First-principles data

FeCoSi (Pnma, orthorhombic) was studied in r2SCAN meta-GGA, where its mean density of states in a window of roughly ±0.4 eV centred on E_F equals 0.625 states/eV per atom, its spin polarization near E_F equals -45.02 % and its maximum local spin moment equals 2.619 Bohr magnetons.
Within optB88-vdW, the (100) surface of Sr2As (I4/mmm) (4.8 Å film) (remark: doubtful: it includes the strain energy of another functional's geometry) is found to have a surface formation energy of 0.42 J m-2.
a (100)-oriented KAg₂SbSe₄ surface (I4̄2m, tetragonal) (10.5 Å slab) was studied in HSE06 hybrid DFT (remark: doubtful: the cells may differ in a second way, such as a distortion that only some of them made, so their differences needn't come from the stated change), where its surface formation energy equals 0.12 J m-2.
Within r2SCAN meta-GGA, a (110)-oriented Ti₄Fe₅Al surface (P4/mmm, tetragonal) (4.1 Å slab) (remark: doubtful) is found to have a work function of 4.13 eV.
Within r2SCAN+D3(BJ), a 2D slab of MgSn₃O₄ (C2/m, monoclinic) (layer number N = 1) is found to have a conduction-band effective mass of 0.75 m_0.
Within HISS, a (110)-oriented Ti₅Ni₃ surface (P4/mmm, tetragonal) (8.4 Å slab) is found to have a work function of 3.99 eV.
TiNb3Al12 (Im-3m) was studied in HSE06 hybrid DFT, where its calculated band gap equals 0.00 eV.
Within optPBE-vdW, a (112̄0)-oriented KVSe₂ surface (P6₃/mmc, hexagonal) (8.7 Å slab) (remark: doubtful: it includes the strain energy of another functional's geometry) is found to have a surface formation energy of 0.55 J m-2.
AgSnCl3 (R-3) was studied in MGGAC, where its hole effective mass m_h* harmonically averaged over directions equals 1.756 m_0.
MoWTe4 (Pmn21) was studied in r2SCAN+SOC (remark: doubtful: it includes the strain energy of another functional's geometry), where its formation energy from the elements equals -0.19 eV atom⁻¹.
Within HISS, a (010) thin film of HfCo₆Zn₅ (~12 Å thick ({110} of the parent cubic lattice), outermost Zn replaced by In) (remark: doubtful) is found to have a spin polarization near E_F of -4.64 % and a maximum local spin moment of 1.881 Bohr magnetons.
A neutral missing As atom (VAs) (site 2 of 5) in In₄Al₂PAs₅ (P3m1, trigonal) (36-atom host supercell) was studied in HSE06 hybrid DFT, where its calculated largest eigenvalue gap in the neighborhood of the Fermi level equals 0.216 eV, its calculated highest occupied to lowest unoccupied eigenvalue gap equals 0.000 eV and its maximum local spin moment equals 0.068 Bohr magnetons.
Within r2SCAN+SOC, SrAuP (Immm, orthorhombic) is found to have a mean density of states in a window of roughly ±0.2 eV centred on E_F of 0.050 states/eV per atom.
Within r2SCAN meta-GGA, a neutral missing Pt atom (VPt) in Zr₂TiPtSi₄ (Pm, monoclinic) (32-atom host supercell) is found to have an average outward breathing displacement of the defect's nearest neighbours of -0.168 Å and a largest host-atom relaxation distance of 1.735 Å.
Within r2SCAN+rVV10, Ca₂Zn₂SO₃ (Pmm2, orthorhombic) is found to have a hole effective mass m_h* harmonically averaged over directions of 0.497 m_0.
Within sX-LDA, ZnCdSn₂Sb₄ (I4̄, tetragonal) is found to have a V/N of 32.0 A^3/atom.